formula, case, functional, remark, distance from the attacked Si to the leaving N [Å], distance from the attacked Si to the molecule's F [Å], distance from the molecule's F to the transferred H [Å], distance from the leaving N to the transferred H [Å]
hydrogenated amorphous silicon carbonitride (SiCN:H) with 39% H (modelled as Si36N22C28H54), "reaction Si-N + HF → Si-F + H-N of one molecule with one Si-N bond, at one 1.79 Å bond picked for a low product, with the attacked Si bonded to 4 N, and the leaving N to 3 Si at angles of 112° and 127° to the bond, in the product", r2SCAN+rVV10, the glass is a bond-switching model; the molecule splits at another bond first, 3.16, 1.62, 4.42, 1.01